Simulation summary

tetragonal TaAs(001) deposited on monoclinic As2Se3(010) by r²SCAN+rVV10 (remark: this method failed a lab check: work of separation) => interfacial work of separation 0.652 J m-2
tetragonal SrS2(001) contacted by hexagonal Ta5N6(0001) by r²SCAN+rVV10 with HSE06 band edges (remark: this method failed a lab check: a barrier's change between two metals on one substrate) => barrier height Φ_Bn 1.77 eV, barrier height Φ_Bp 0.608 eV